{"compound": "SnF4(001)", "system": "ligand transfer F* + Al(CH3)3 → CH3* + AlF(CH3)2, which hands CH3 to a top Sn atom (originally bonded to 6 F), 1.65 nm² supercell", "method": "r2SCAN+rVV10", "C-Sn separation at the saddle point (bond formed in the reaction) [Å]": 3.13, "Al-F separation at the saddle point (bond formed in the reaction) [Å]": 1.96, "interatomic Al-C distance in the activated complex (bond cleaved by the reaction) [Å]": 2.01, "interatomic F-Sn distance in the activated complex (bond cleaved by the reaction) [Å]": 1.96, "lower bound on ν‡, the imaginary frequency at the saddle point [1/cm]": 130}